Computed values

1. pair of neutral Cr and Sb atoms in vacuum, lowest electronic state found, classical scattering, repulsive part of the potential, vs. center-of-mass energy: scalar-relativistic r²SCAN (remark: not checked against measurements) momentum-transfer cross section (at 100 eV) 4.61 Å², momentum-transfer cross section (at 300 eV) 2.82 Å², momentum-transfer cross section (at 1000 eV) 1.46 Å², momentum-transfer cross section (at 3000 eV) 0.766 Å²
2. gaseous BMe2(StBu), name: (tert-butanethiolato)dimethylborane: ωB97M-V without VV10//ωB97X-D3(BJ) dipole moment 1.51 D
3. reaction Ir(acac)(CO)2* + O* → Ir(CH3C(O)CC(CH3)O)(CO)2* + OH* on Ir(111) precovered with 5.0 O per nm², 1.61 nm² cell, acac: acetylacetonate: r²SCAN+rVV10//rev-vdW-DF2 (remark: the same calculation in rev-vdW-DF2 missed its lab check on clean surfaces' barriers) activation barrier from the separately adsorbed reactants 1.78 eV
4. amorphous TiO2 with 4.1 OH per nm², reaction [C2H5O]* + Ru(tmm)(CO)3 → [C2H5O]Ru(tmm)(CO)2* + CO (Ru(tmm)(CO)3 = tricarbonyl(trimethylenemethane)ruthenium) at a full inhibitor layer of ethanol (bound by EtOH + OH* → C2H5O* + H2O; 4.1 per nm²), 1.46 nm² cell, gas at 10 Pa: transition-state theory on HSE06-D3(BJ)//r²SCAN+rVV10 (remark: not checked against measurements; an unconfirmed saddle; one patch of a glass that a learned potential made; with estimated vibrations) Arrhenius activation energy of the reaction from the adsorbed state (250 °C) 1.69 eV, log10 of the rate constant of the reaction from the adsorbed state in s⁻¹ (250 °C) -3.5, log10 of the reverse rate constant in s⁻¹ (250 °C) 9.1, log10 of the reaction probability per collision (250 °C) -14.8
5. α-GaN, In_Ga, N_defect = 1E+20 cm-3, zero defect charge: r²SCAN + T-matrix and Boltzmann transport (remark: this method missed its lab check) mean phonon-defect scattering rate from the force-constant change alone (1 THz) 0.014 ns⁻¹, mean phonon-defect scattering rate from the force-constant change alone (1.5 THz) 0.075 ns⁻¹, mean phonon-defect scattering rate from the force-constant change alone (2 THz) 0.27 ns⁻¹, mean phonon-defect scattering rate from the force-constant change alone (3 THz) 2.3 ns⁻¹, mean phonon-defect scattering rate from the force-constant change alone (4 THz) 25 ns⁻¹, mean phonon-defect scattering rate from the force-constant change alone (6 THz) 12 ns⁻¹
6. cubic N1 Ti1 (Fm-3m), free-standing 0.64 nm thick (100) film, 3 monolayers, 300 K, transport along [001]: PBEsol on rescaled r²SCAN geometries (remark: not checked against measurements) ballistic conductance per width (Fermi level shifted by -0.2 eV) 8.91 G₀/nm, ballistic conductance per width (Fermi level shifted by -0.1 eV) 8.98 G₀/nm, ballistic conductance per width (Fermi level shifted by +0.1 eV) 8.97 G₀/nm, ballistic conductance per width (Fermi level shifted by +0.2 eV) 9.14 G₀/nm
7. *Ta(CH₃)₃ → *Ta(CH₃)₂ + *CH₃ on the Al-terminated (110) facet of Al₃Ta: harmonic transition-state theory on rev-vdW-DF2 (remark: this method missed its lab check on barriers; the saddle has no imaginary mode on a rigid slab) log10 of the forward rate constant in s⁻¹ (200 °C) 6.8, log10 of the forward rate constant in s⁻¹ (300 °C) 8.0, log10 of the forward rate constant in s⁻¹ (400 °C) 8.8, log10 of the backward rate constant in s⁻¹ (300 °C, per site at unit coverages) 7.0
8. gas-phase reaction GaMe2(nPr) → GaMe2 + nPr: a collision-limit estimate on CCSD(T)//PBE0-D3(BJ) (remark: not checked against measurements) log10 of an upper bound on the high-pressure rate constant in s⁻¹ (200 °C) -14.4, log10 of an upper bound on the high-pressure rate constant in s⁻¹ (300 °C) -8.5, log10 of an upper bound on the high-pressure rate constant in s⁻¹ (400 °C) -4.4
9. amorphous In-Ga-Zn oxide (In:Ga:Zn = 1:2:1), O atom (bonded to 2 Ga and 1 Zn; 3.28 Å from the defect) at an O vacancy (charge +2; the missing O was bonded to 2 Ga and 1 Zn; nearest metals Zn at 2.2 Å, Ga at 2.3 Å, Ga at 2.3 Å, Ga at 3.0 Å and Ga at 3.2 Å): DFT-r2SCAN (remark: not checked against measurements; a learned potential made the glass; without the cell's charged background, about 0.2 eV higher per unit of positive charge; with the core hole its sign may differ) initial-state O 1s binding-energy shift (relative to its element's mean in the defect-free film) 0.10 eV, initial-state O 1s binding-energy shift (relative to the same atom without the defect) 0.00 eV
10. c-Si, N_Si-Au_Si associate, charge -1, spin 1/2, about Cs symmetry, nucleus: Si with 3 Si at 2.31 to 2.34 Å and 1 Au at 2.36 Å, 2.36 Å from the atom with the most spin: DD-PBE0 on HSE06 geometries (remark: rough, as it's sensitive to the k-mesh; the isotropic part lacks core polarization) isotropic ²⁹Si hyperfine coupling a 18.6 MHz, axial ²⁹Si hyperfine coupling b (A∥ = a + 2b) 0.59 MHz
11. an isolated pair of neutral B and Ba atoms, lowest electronic state found, positive if the Ba end is positive: scalar-relativistic r²SCAN dipole moment (1 Å apart) 1.46 D, dipole moment (1.1 Å apart) 2.26 D, dipole moment (1.2 Å apart) 3.12 D, dipole moment (1.3 Å apart) 3.90 D, dipole moment (1.4 Å apart) 6.93 D, dipole moment (1.5 Å apart) 6.91 D
12. a-Al₂O₃ slab with 7.2 surface OH per nm², reaction O-H* + MoOCl4 → O-MoOCl3* + HCl at a full inhibitor layer of ethanol (bound by EtOH + OH* → C2H5O* + H2O; 5.4 per nm²), less one molecule per cell,, surface cell area 1.11 nm², p = 10 Pa: transition-state theory on rev-vdW-DF2//r²SCAN+rVV10 (remark: not checked against measurements; from a constrained structure, not a true saddle; one patch of a glass that a learned potential made; the slab has a lower form; with estimated vibrations) log10 of the net rate per site in s⁻¹, ignoring competing reactions (250 °C) -12.4, log10 of the net rate per site in s⁻¹, ignoring competing reactions (400 °C) -9.8, log10 of the net rate per site in s⁻¹, ignoring competing reactions (550 °C) -8.1
13. gas-phase reaction GeF4 + NH3 → GeF3(NH2) + HF: PBE0-D3(BJ) (remark: not checked against measurements) reaction enthalpy at 298 K 15.9 kJ/mol, reaction entropy at 298 K and 1 bar 19 J/(mol K)
14. SiI₂_ads → SiI_ads + I_ads on silicon-terminated NbSi₂(10-12): harmonic transition-state theory on rev-vdW-DF2 (remark: this method missed its lab check on barriers; a pose with a barely broken bond is lower) log10 of the backward rate constant in s⁻¹ (300 °C, per site at unit coverages) 3.9
15. Ta((CH3)3CN)(N(CH3)2)2 adsorbed on N-terminated ε-TaN(10-11): rev-vdW-DF2 (remark: this method missed its lab check) formation energy (against Ta(s), CH4(g), NH3(g) and H2(g)) 1.71 eV
16. orthorhombic Si2 Ti1 (Fddd), C54-type structure, setting with b < a < c, [110] tensile loading, remaining stresses relaxed to zero: DFT-r2SCAN transverse strain (along [001], at 14% tensile strain) -1.1 %, transverse strain (along [001], at 14.6% tensile strain) -1.0 %, transverse strain (along [001], at 15% tensile strain) -1.0 %, transverse strain (along [001], at 15.3% tensile strain) -1.0 %, transverse strain (along [001], at 15.6% tensile strain) -0.8 %, transverse strain (along [001], at 16.2% tensile strain) -0.7 %
17. cubic Co1 Si2 (Fm-3m), C1 (fluorite) structure, fully relaxed tensile deformation in the [221] direction: DFT-r2SCAN stiffness of the softest long-wavelength acoustic wave (at 7.5% tensile strain) 23.9 GPa
18. amorphous InGaZnO4 with 6.9 OH per nm², reaction O-H* + Hf(NMe2)4 → O-Hf(NMe2)3* + HNMe2 (Hf(NMe2)4 = tetrakis(dimethylamido)hafnium) at a full inhibitor layer of aniline (bound by aniline + OH* → C6H6N* + H2O; 4.3 per nm²), less one molecule per cell,, 1.16 nm² cell, gas at 10 Pa: transition-state theory on rev-vdW-DF2//r²SCAN+rVV10 (remark: not checked against measurements; one patch of a glass that a learned potential made; the slab has a lower form; with estimated vibrations) log10 of the net rate per site in s⁻¹, ignoring competing reactions (150 °C) -9.4, log10 of the net rate per site in s⁻¹, ignoring competing reactions (250 °C) -8.8, log10 of the net rate per site in s⁻¹, ignoring competing reactions (350 °C) -8.4
19. layered hexagonal AlN co-doped with 25 cat% Ca and 25 cat% Hf, held flat, fully relaxed, single Al₂₄Ca₁₂Hf₁₂N₄₈ SQS: DFT-r2SCAN (remark: not checked against measurements) lattice constant a 3.586 Å, lattice constant c 4.492 Å
20. Mn at the coincidence interface of Mo(110) with β-Si3N4(0001), one solute atom per 1.05 nm², matched at 15:2 surface cells, rotated by 19.5°, Si3N4 strained by 3.6% and 1.5%: DFT-r2SCAN (remark: this method missed its lab check; an idealized interface, with no sites tried inside the Si3N4; the fracture surfaces are metastable) Rice-Wang change in the work of separation per solute atom (negative if embrittling) (solute on the Mo fracture surface) 0.05 eV, change in the work of separation per area (solute on the Mo fracture surface) 0.01 J/m²
21. gas-phase reaction AsH2(NHtBu) → AsH2(NH2) + Me2C=CH2: ωB97M-V//PBE0-D3(BJ) (remark: not checked against measurements) reaction enthalpy at 298 K 67.3 kJ/mol, Gibbs energy of reaction at 298 K and 1 bar 13 kJ/mol, Gibbs energy of reaction at 500 K and 1 bar -24 kJ/mol, Gibbs energy of reaction at 700 K and 1 bar -60 kJ/mol
22. Ru2B3 (P63/mmc): RPBE//rev-vdW-DF2 (remark: not checked against measurements) formation energy -0.33 eV/atom
23. vacuum-separated HfO₂ (111) slab containing 5 cation planes and constructed from the non-centrosymmetric orthorhombic structure (space group Pca2_1), polar c axis, coverage of 3 NH₃ per 45 Å² on each face: r²SCAN+rVV10 (remark: not checked against measurements) polar displacement in the film's middle as a share of the bulk's (along the bulk's direction) 80 %, polar displacement of the cations relative to the anions in the film's middle (in-plane magnitude) 0.232 Å, polar displacement of the cations relative to the anions in the film's middle (toward the positive face) 0.074 Å
24. amorphous oxide of In and Zn in the atomic ratio 1:2, 12 non-hydroxyl O atoms (those within 4 Å of the defect) at interstitial H (charge -1; as a hydroxyl; nearest metals Zn at 2.3 Å, Zn at 2.4 Å, Zn at 2.5 Å, In at 2.8 Å and Zn at 3.0 Å): DFT-r2SCAN (remark: not checked against measurements; a learned potential made the glass; metals trap two of the electrons, and in HSE06 such forms are almost never as stable as charge +1; without the cell's charged background, about 0.2 eV higher per unit of positive charge) mean initial-state O 1s binding-energy shift (relative to the same atoms without the defect) -0.16 eV
25. wurtzite AlN, Sn_Al, in the q = -1 charge state: DFT-PBEsol on-site force constant of Sn (softest direction) 14.0 eV/Å², on-site force constant of Sn (intermediate direction) 14.0 eV/Å², on-site force constant of Sn (stiffest direction) 14.2 eV/Å²
26. the gas-phase dissociative electron attachment e⁻ + RuF3(OH) → RuF3⁻ + OH: ωB97M-V//ωB97X-D3(BJ) (remark: not checked against measurements; a ground state's spin is unsure) thermochemical threshold energy at 0 K -0.47 eV
27. the reaction CH2CH* → C2H2* + H* on Hf/N-terminated HfN(100): optB88-vdW//rev-vdW-DF2 (remark: not checked against measurements; the program warned about an electronic state) reaction energy (each species adsorbed separately) 0.19 eV
28. ZrO₂ in the polar orthorhombic Pca2_1 phase, coherent (nucleation-free) switching through Pbcm, oxygen shifting across the cation planes, (001) film, +2% biaxial strain: DFT-r2SCAN (remark: the same calculation in r2SCAN+rVV10 missed its lab check; real films switch at far lower fields) intrinsic coercive field from the path's steepest slope (forward) 14.6 MV/cm, intrinsic coercive field from the path's steepest slope (backward) 14.6 MV/cm
29. gaseous AlPhCl, name: chloro(phenyl)aluminium: B2GP-PLYP-D3(BJ)//ωB97X-D3(BJ) (remark: not checked against measurements) vertical ionization energy 7.66 eV, adiabatic ionization energy 6.76 eV, vertical electron affinity 1.24 eV, adiabatic electron affinity 1.70 eV, anion vertical detachment energy 2.11 eV
30. P_Se in free-standing monolayer 2H-MoSe₂: DFT-HSE06 (remark: such values missed their lab check) transition level above valence band (0/-1) 0.69 eV, transition level below conduction band (0/-1) 1.28 eV, transition level relative to the vacuum level (0/-1) -5.03 eV
31. low quartz (SiO₂), Ga_Si, lowest-energy configuration for each charge state: DFT-HSE06 (remark: the supercell may bias an open shell's anisotropy; not checked against measurements) lowest principal value of the elastic dipole (positive if it expands the crystal) (charge 0) 0.7 eV, middle principal value of the elastic dipole (positive if it expands the crystal) (charge 0) 1.2 eV, highest principal value of the elastic dipole (positive if it expands the crystal) (charge 0) 4.0 eV
32. Ru(0001)-(1×1)-H with H in all fcc hollows, C atom (in C6H12; bonded to H and 2 C, and to Ru of the surface; C-C 1.49 to 1.54 Å, C-surface Ru 2.17 Å) of reacted 3-hexyne (turned into C6H11 (with H from the slab, on H and Ru)), surface coverage 0.99 nm⁻²: r²SCAN ΔSCF on r²SCAN+rVV10 geometries (remark: not checked against measurements; other products may be lower) core-level C 1s binding-energy shift (relative to C bonded to 2 C in gaseous hexyne, after adding the adsorbate-free surface's work function) -1.26 eV, initial-state part of the C 1s shift (relative to C bonded to 2 C in gaseous hexyne, after adding the adsorbate-free surface's work function) 2.06 eV, final-state (screening) part of the C 1s shift (relative to C bonded to 2 C in gaseous hexyne, after adding the adsorbate-free surface's work function) -3.32 eV